{"compound": "CsGaCdBr6", "space_group": "#149", "method": "DFT (PBEsol)", "remark": "doubtful", "hole mass (harmonic mean over directions) [m_e]": 1.917}